First-principles data

1. ZrGe2 in Cmcm, r2SCAN structure, axes c < a < b: HSE06 + Boltzmann transport with a constant mean free path (remark: not checked against measurements) transverse orbital magnetoresistance Δρ/ρ at Bλ = 100 T nm (averaged over three axes) 3.0 %, transverse orbital magnetoresistance Δρ/ρ at Bλ = 1000 T nm (averaged over three axes) 74 %, longitudinal orbital magnetoresistance Δρ/ρ at Bℓ = 100 T nm, averaged over three axes 1.7 %, longitudinal orbital magnetoresistance Δρ/ρ at Bℓ = 1000 T nm, averaged over three axes 38 %
2. SnP in I4mm, r2SCAN structure: r2SCAN + spin-orbit coupling + Boltzmann transport with a constant mean free path (remark: not checked against measurements) transverse orbital magnetoresistance Δρ/ρ at Bλ = 100 T nm (averaged over three axes) 0.33 %, transverse orbital magnetoresistance Δρ/ρ at Bλ = 1000 T nm (averaged over three axes) 13 %, longitudinal orbital magnetoresistance Δρ/ρ at Bℓ = 100 T nm, averaged over three axes 0.068 %, longitudinal orbital magnetoresistance Δρ/ρ at Bℓ = 1000 T nm, averaged over three axes 2.8 %
3. PdBi2 in I4/mmm, r2SCAN structure: LAK + Boltzmann transport with a constant mean free path (remark: not checked against measurements; without dispersion, so weakly bound layers or chains may lie too far apart; the lattice has imaginary phonons at 295 K in one or more functionals) transverse orbital magnetoresistance Δρ/ρ at Bλ = 100 T nm (averaged over three axes) 1.2 %, transverse orbital magnetoresistance Δρ/ρ at Bλ = 1000 T nm (averaged over three axes) 41 %, longitudinal orbital magnetoresistance Δρ/ρ at Bℓ = 100 T nm, averaged over three axes 0.63 %, longitudinal orbital magnetoresistance Δρ/ρ at Bℓ = 1000 T nm, averaged over three axes 19 %
4. YPb3 in Pm-3m, r2SCAN structure: PBEsol + Boltzmann transport with a constant mean free path (remark: not checked against measurements) transverse orbital magnetoresistance Δρ/ρ at Bλ = 100 T nm (averaged over three axes) 3.1 %, transverse orbital magnetoresistance Δρ/ρ at Bλ = 1000 T nm (averaged over three axes) 54 %, longitudinal orbital magnetoresistance Δρ/ρ at Bℓ = 100 T nm, averaged over three axes 2.3 %, longitudinal orbital magnetoresistance Δρ/ρ at Bℓ = 1000 T nm, averaged over three axes 36 %
5. In2Au2Ba in Pnma, r2SCAN structure, axes b < a < c: LAK + Boltzmann transport with a constant mean free path (remark: not checked against measurements) transverse orbital magnetoresistance Δρ/ρ at Bλ = 100 T nm (averaged over three axes) 5.2 %, transverse orbital magnetoresistance Δρ/ρ at Bλ = 1000 T nm (averaged over three axes) 97 %, longitudinal orbital magnetoresistance Δρ/ρ at Bℓ = 100 T nm, averaged over three axes 2.6 %, longitudinal orbital magnetoresistance Δρ/ρ at Bℓ = 1000 T nm, averaged over three axes 36 %
6. CrB-type SrSi in Cmcm, r2SCAN structure, axes c < a < b: PBEsol + Boltzmann transport with a constant mean free path (remark: not checked against measurements) transverse orbital magnetoresistance Δρ/ρ at Bλ = 100 T nm (averaged over three axes) 1.0 %, transverse orbital magnetoresistance Δρ/ρ at Bλ = 1000 T nm (averaged over three axes) 50 %, longitudinal orbital magnetoresistance Δρ/ρ at Bℓ = 100 T nm, averaged over three axes 0.35 %, longitudinal orbital magnetoresistance Δρ/ρ at Bℓ = 1000 T nm, averaged over three axes 10 %
7. Zr5Sn3N in P63/mcm, r2SCAN structure: HSE06 + Boltzmann transport with a constant mean free path (remark: not checked against measurements) transverse orbital magnetoresistance Δρ/ρ at Bλ = 100 T nm (averaged over three axes) 4.2 %, transverse orbital magnetoresistance Δρ/ρ at Bλ = 1000 T nm (averaged over three axes) 110 %, longitudinal orbital magnetoresistance Δρ/ρ at Bℓ = 100 T nm, averaged over three axes 1.7 %, longitudinal orbital magnetoresistance Δρ/ρ at Bℓ = 1000 T nm, averaged over three axes 23 %
8. L10 CdPd, r2SCAN structure: r2SCAN + spin-orbit coupling + Boltzmann transport with a constant mean free path (remark: not checked against measurements) transverse orbital magnetoresistance Δρ/ρ at Bλ = 100 T nm (averaged over three axes) 0.80 %, transverse orbital magnetoresistance Δρ/ρ at Bλ = 1000 T nm (averaged over three axes) 21 %, longitudinal orbital magnetoresistance Δρ/ρ at Bℓ = 100 T nm, averaged over three axes 0.13 %, longitudinal orbital magnetoresistance Δρ/ρ at Bℓ = 1000 T nm, averaged over three axes 3.0 %
9. LuCoC2 in Amm2, r2SCAN structure, axes a < b < c: r2SCAN + spin-orbit coupling + Boltzmann transport with a constant mean free path (remark: not checked against measurements) transverse orbital magnetoresistance Δρ/ρ at Bλ = 100 T nm (averaged over three axes) 1.1 %, transverse orbital magnetoresistance Δρ/ρ at Bλ = 1000 T nm (averaged over three axes) 34 %, longitudinal orbital magnetoresistance Δρ/ρ at Bℓ = 100 T nm, averaged over three axes 0.41 %, longitudinal orbital magnetoresistance Δρ/ρ at Bℓ = 1000 T nm, averaged over three axes 10 %
10. Ru2CsAs2 in I4/mmm, r2SCAN structure: PBEsol + Boltzmann transport with a constant mean free path (remark: not checked against measurements) transverse orbital magnetoresistance Δρ/ρ at Bλ = 100 T nm (averaged over three axes) 0.98 %, transverse orbital magnetoresistance Δρ/ρ at Bλ = 1000 T nm (averaged over three axes) 23 %, longitudinal orbital magnetoresistance Δρ/ρ at Bℓ = 100 T nm, averaged over three axes 0.24 %, longitudinal orbital magnetoresistance Δρ/ρ at Bℓ = 1000 T nm, averaged over three axes 2.2 %
11. Rb2SbBr6 in Fm-3m, r2SCAN structure: PBEsol + Boltzmann transport with a constant mean free path (remark: not checked against measurements; without dispersion, so weakly bound layers or chains may lie too far apart) transverse orbital magnetoresistance Δρ/ρ at Bλ = 100 T nm (averaged over three axes) 0.23 %, transverse orbital magnetoresistance Δρ/ρ at Bλ = 1000 T nm (averaged over three axes) 15 %, longitudinal orbital magnetoresistance Δρ/ρ at Bℓ = 100 T nm, averaged over three axes 0.40 %, longitudinal orbital magnetoresistance Δρ/ρ at Bℓ = 1000 T nm, averaged over three axes 19 %
12. PtBaP in P213, r2SCAN structure: PBEsol + Boltzmann transport with a constant mean free path (remark: not checked against measurements) transverse orbital magnetoresistance Δρ/ρ at Bλ = 100 T nm (averaged over three axes) 2.2 %, transverse orbital magnetoresistance Δρ/ρ at Bλ = 1000 T nm (averaged over three axes) 130 %, longitudinal orbital magnetoresistance Δρ/ρ at Bℓ = 100 T nm, averaged over three axes 0.39 %, longitudinal orbital magnetoresistance Δρ/ρ at Bℓ = 1000 T nm, averaged over three axes 5.9 %